First-principles data

r²SCAN run on Ti2Ba2SiO8 (No. 7) finished: net spin moment = 0.00 μ_B/atom
r²SCAN run on Ni2La2I (No. 194) finished: net spin moment = 0.00 μ_B/atom
PBEsol run on AlTi4C2P (No. 187) finished: net spin moment = 0.00 μ_B/atom
r²SCAN run on Hf2PoO6 (No. 162) finished: net spin moment = 0.00 μ_B/atom
r2SCAN+rVV10 run on Si2PF11 (No. 8) finished: net spin moment = 0.00 μ_B/atom
r²SCAN run on CdK2Ge2F12 (No. 81) finished: net spin moment = 0.00 μ_B/atom
r2SCAN+rVV10 run on WLiSbO6 (No. 60) finished: net spin moment = 0.00 μ_B/atom
r2SCAN+rVV10 run on δ-zinc chloride finished: net spin moment = 0.00 μ_B/atom
r2SCAN+rVV10 run on scandium chloride (No. 148) finished: net spin moment = 0.00 μ_B/atom
r2SCAN+rVV10 run on InGeTe3 (No. 162) finished: net spin moment = 0.00 μ_B/atom
r²SCAN run on Li2SrSiO4 (P3121) finished: net spin moment = 0.00 μ_B/atom
HSE06 run on ordered GaSb0.5P0.5 (No. 115) finished: net spin moment = 0.00 μ_B/atom
optB86b-vdW run on ZrLu2O2I4 (No. 156) finished: net spin moment = 0.00 μ_B/atom
r2SCAN+rVV10 run on LaSb2O4I (No. 123) finished: net spin moment = 0.00 μ_B/atom
r²SCAN run on BaNH (I4mm) finished: net spin moment = 0.00 μ_B/atom
r2SCAN+rVV10 run on CaCs2Cl4 (No. 139) finished: net spin moment = 0.00 μ_B/atom